Computed values

[r2SCAN meta-GGA] metal-to-metal interface of bcc W(110) with an interfacial O dose of 7 × 10¹⁴ at/cm², stack order bottom → top, close-packed rows ∥ (remark: this method missed its lab check; an idealized interface): W_sep at the weakest cut = 3.86 J/m^2
[RPBE] fcc Al with a Σ19 (116)[11̄0] symmetric tilt grain boundary (remark: not checked against measurements; a lower structure may exist; the cut leaves faces that lie above the crystal's plain ones): work of separation = 1.42 J/m^2